Calculated properties

Compound  Case  Theory  Remark  Result
amorphous SiO2 surface with an OH density of 4.1 nm⁻²  reaction tBuCOOH → O2CtBu* + H* (by O-H scission, opening one of the surface's Si-O bonds; tBuCOOH = pivalic acid), 1.45 nm² of surface per supercell  rev-vdW-DF2//r2SCAN+rVV10  r2SCAN+rVV10 missed its lab check on barriers; one patch of a glass that a learned potential made; the slab has a lower form  ΔE‡ (from the adsorbed state) 1.47 eV; ΔETS (vs. separated reactants) 0.23 eV
polar orthorhombic (Pca21) Hf0.5Zr0.5O2 with Ca on 3.12% of the cation sites and compensating vacancies on 1.56% of the O sites  (001) film at +2% biaxial strain, one quasi-random Zr16Hf15CaO63 cell  r2SCAN+rVV10  -  ECN of Ca 5.9; mean Ca bond length 2.321 Å; ECN of Hf 6.5; mean Hf bond length 2.139 Å; ECN of Zr 6.5; mean Zr bond length 2.154 Å